At the transition-state theory on r²SCAN+rVV10 level, the reaction O-H* + Ru(cymene)(chd) → O-Ru(cymene)(chd·H)* (Ru(cymene)(chd) = (1,3-cyclohexadiene)(p-cymene)ruthenium) on β-Si3N4(0001) with 6.0 OH and 6.0 NH per nm² (1.50 nm² cell, gas at 10 Pa) (remark: this method missed its lab check on sticking probabilities; a lower path may exist; the product can fall back, so it assumes a further step that takes 1 s; the slab has a lower form) shows a log10 of the site-normalised net rate (s⁻¹) at 150 °C, parallel reactions not considered of -13.0, a log10 of the site-normalised net rate (s⁻¹) at 250 °C, parallel reactions not considered of -13.6, a log10 of the site-normalised net rate (s⁻¹) at 350 °C, parallel reactions not considered of -14.1 and a log10 of the site-normalised net rate (s⁻¹) at 450 °C, parallel reactions not considered of -14.4.
At the r²SCAN+rVV10 level, antipolar orthorhombic (Pbca) Hf0.5Zr0.5O2 with Al on 6.25% of the cation sites, Sc on 6.25% of the cation sites and compensating vacancies on 3.12% of the O sites (stress-free, one quasi-random Hf14Zr14Al2Sc2O62 cell) (remark: not checked against measurements) shows a minimum pseudocubic lattice parameter of 5.007 Å, an intermediate pseudocubic lattice constant of 5.045 Å and a longest pseudocubic lattice parameter of 5.198 Å.
According to ωB97M-V//ωB97X-D3(BJ), the gas-phase dissociative ionization e⁻ + GaBr → Ga⁺ + Br + 2 e⁻ (remark: not checked against measurements) has a thermochemical threshold Eth(0 K) of 9.99 eV.
According to r²SCAN + T-matrix and Boltzmann transport, a Be-for-Ge substitution (Be_Ge) in zinc-blende Ge0.5Si0.5 (ordered model, charge -2, no free-carrier scattering) (remark: this method missed its lab check on dopants that give free carriers; the real, disordered material conducts heat much less well) has a defect concentration at which κ_latt(300 K) is 10% below its defect-free value of 1.4e+19 per cm³ and a defect concentration at which κ_latt(300 K) is 50% below its defect-free value of 1.8e+20 per cm³.